With r2SCAN on HSE06 geometries, we obtain for a defect pair of Mg substituting for Ga and Mg substituting for Ga in cubic GaP (charge -1, spin 1/2, about C2v symmetry, nucleus: P with 3 Ga at 2.33 to 2.35 Å and 1 Mg at 2.48 Å, 3.89 Å from the atom with the most spin, mean of 2 alike) (remark: probably depends on the cell's size; the isotropic part lacks core polarization) an isotropic ³¹P hyperfine coupling a of 52.6 MHz and an axial ³¹P hyperfine coupling b (A∥ = a + 2b) of 31.9 MHz.